DFT results

| formula | symmetry | case | experiment | method | remark | result |
|---|---|---|---|---|---|---|
| BaCoTe3 | Pnma | - | - | r2SCAN meta-GGA | - | net magnetic moment 0.00 μB/atom |
| TlPd2TiO5 | Cmmm | - | - | r2SCAN meta-GGA | - | net magnetic moment 0.00 μB/atom |
| Hf2 N4 V1 | P6₃/mmc | - | - | r2SCAN meta-GGA | the magnetic order is undecided | net magnetic moment 0.13 μB/atom |
| O1 Se3 Zr2 | Pnma | - | - | r²SCAN+rVV10 | - | formation energy -2.05 eV/atom |
| B2 Ni3 | P4/mbm | - | B2 Ni3 (phase not stated): density 7.5 g/cm³ (pycnometric) | r2SCAN meta-GGA | - | density 7.91 g/cm³; energy above competing phases 87 meV/atom; cohesive energy 5.47 eV/atom; states at Fermi level 0.62 per eV per atom |
| Na3 O4 Ru1 | P2/c | - | - | r2SCAN meta-GGA | - | formation energy -1.60 eV/atom |
| Cu3 Nb1 O4 | P1 | - | - | r2SCAN meta-GGA | - | volume 13.2 Å³/atom |
| F6 In1 Rh1 | R3̄ | (011̄2) face | - | r2SCAN meta-GGA | - | surface energy 0.78 J/m2 |
| Ni4 Si3 | Pmc2₁ | - | - | r2SCAN meta-GGA | - | density 6.64 g/cm³; energy above competing phases 17 meV/atom; cohesive energy 5.14 eV/atom; states at Fermi level 0.33 per eV per atom |
| Co1 Ni1 O4 Ru1 | Imma | double counting: fixed, bands: pbesol, kelvin: 600 | - | PBEsol+DMFT at 600 K with a fixed double counting, paramagnetic | - | paramagnet's gap by DMFT 0.2 eV; paramagnet's largest lasting local moment along one axis by DMFT 2.77 μB; largest instantaneous local moment along one axis by DMFT 2.81 μB |
| Be2 Mg1 V1 | P4/mmm | - | - | r2SCAN meta-GGA | - | density 3.12 g/cm³; energy above competing phases 371 meV/atom; cohesive energy 3.31 eV/atom; states at Fermi level 0.36 per eV per atom |
| Al2 N6 W3 | Cmcm | - | - | r2SCAN meta-GGA | - | bulk modulus 228 GPa |
| Hg2 Mg10 Pb7 Sr2 | I4mm | - | - | r2SCAN meta-GGA | - | net magnetic moment 0.00 μB/atom |
| Cl6 Hg1 Re1 | R3̄ | (022̄1) face | - | r²SCAN+rVV10 | may be polar | surface energy 0.36 J/m2 |
| Al1 Ge1 Zr6 | P1̄ | no spin | - | r2SCAN meta-GGA | - | density 6.34 g/cm³; cohesive energy 5.62 eV/atom; states at Fermi level 0.912 per eV per atom |
| ordered Cd₀.₄Zn₀.₆O | Cmc2₁ | - | - | r2SCAN meta-GGA | - | formation energy -1.46 eV/atom |